Calculated properties

tetragonal HfSiO4 (space group I41/amd, #141), Al_Si–P_Si pair, charge +1, spin 1/2, about Cs symmetry, nucleus: O with 1 Al at 1.81 Å and 2 Hf at 2.20 to 2.33 Å, with the most spin
functional: r2SCAN on HSE06 geometries
¹⁷O NQCC: -11.3 MHz
net unpaired spin inside the atomic Voronoi polyhedron: 0.684 electrons

ferroelectric orthorhombic HfO2, Y_Hf–Zr_Hf pair, charge 0, spin 1/2, about C1 symmetry, nucleus: O with 3 Hf at 2.05 to 2.15 Å, 2.7 Å from the atom with the most spin
functional: r2SCAN on HSE06 geometries
remark: the electron may be partly the host's own
¹⁷O NQCC: 0.89 MHz
net unpaired spin inside the atomic Voronoi polyhedron: 0.054 electrons

alpha-Al2O3 (space group R-3c, #167), Si_Al–Y_Al pair, charge 0, spin 1/2, about C3 symmetry, nucleus: O with 2 Al at 1.77 to 1.79 Å and 1 Y at 2.17 Å, 2.35 Å from the atom with the most spin, mean of 3 alike
functional: r2SCAN on HSE06 geometries
remark: this charge is never the stable one
¹⁷O NQCC: -3.04 MHz
net unpaired spin inside the atomic Voronoi polyhedron: 0.105 electrons

monoclinic ZrO2 (space group P21/c, #14), Y_Zr defect, charge 0, spin 1/2, about C1 symmetry, nucleus: O with 3 Zr at 2.06 to 2.18 Å, 2.68 Å from the atom with the most spin
functional: PBEsol on HSE06 geometries
remark: a lower, rearranged state exists; the sign means little, as η is near 1
¹⁷O NQCC: 1.09 MHz